First-principles data

| compound | symmetry | case | method | remark | surface energy [J/m²] |
|---|---|---|---|---|---|
| Y<sub>3</sub>AsS<sub>2</sub> | P-3m1 | (11-20)-oriented surface, slab thickness = 5.9 Å | PET-MAD-S 1.6 (machine-learned potential) | - | 1.30 |
| MnPdP | P4/nmm | (100)-oriented surface, slab thickness = 9.1 Å | r2SCAN | - | 1.09 |
| Pt<sub>4</sub>In | I4/m | (100)-oriented surface, slab thickness = 9.4 Å | mBEEF | doubtful: it includes the strain energy of another functional's geometry | 1.48 |
| CaCdPH | P63mc | (11-20) surface, 4.2 Å film | PBEsol | - | 0.71 |